Formula; Symmetry; Theory; ΔE_hull [meV per atom]; ρ [g cm⁻³]; SOC-corrected formation energy [eV per atom]
AcH₂At; P-3m1; r2SCAN+rVV10; 0.0; 7.68; -0.976